Simulation summary

| Compound | System | Method | Remark | Result |
|---|---|---|---|---|
| Si₂N₂O-on-silicon system with (001) substrate orientation | Si atom (bonded to 1 O at 1.67 Å, 2 N at 1.73 to 1.77 Å and 1 Si at 2.36 Å; 1.3 Å from the defect's centre; 1.1 Å into the amorphous Si2N2O from the interface) at an O vacancy (charge 0; 0.5 Å into the amorphous Si2N2O from the interface) in a stack | HSE06 ΔSCF | atoms' shifts narrowly missed their lab check; one small model of the interface; the frozen core made Si's shifts 12% too large in test molecules; includes this model's interface dipole | core-level Si 2p binding-energy shift (relative to the mean line inside the Si without the defect) 2.31 eV |
| H-passivated Si(111) slab, one H per top Si atom, with 3.5 H per square nanometre adsorbed on it | removal of one surface atom as SiH4(g), 1.15 nm² cell | RPBE//r2SCAN+rVV10 | not checked against measurements; a rebuilt layer, which a real surface needn't reach; an upper bound | removal energy (at the easiest site found, with any ligands taken from the surface) 1.35 eV |